Computed values

crystal  case  method  strain energy [meV atom⁻¹]  longitudinal stress in uniaxial tension (+) or compression (−) [GPa]
rhombohedral Bi2Te3  uniaxial strain ∥ [11-20]: +3%  r²SCAN+D3(BJ)  4.711  1.429